| Crystal | Space group | Case | Functional | Density of states within about 0.2 eV of the Fermi level [states/eV per atom] |
|---|---|---|---|---|
| Ta2WSi6(001) slab | C222 | 6.6 Å film | DFT-PBEsol | 0.785 |
| Ti3Sn(001) slab | Cmcm | 9.4 Å film | rVV10 | 1.377 |
| nickel monosilicide(010) slab | Pmmn | 9.9 Å film | PW91 | 0.379 |
| zirconium disilicide(001) slab | Fddd | 8.9 Å film | DFT-PBE | 0.553 |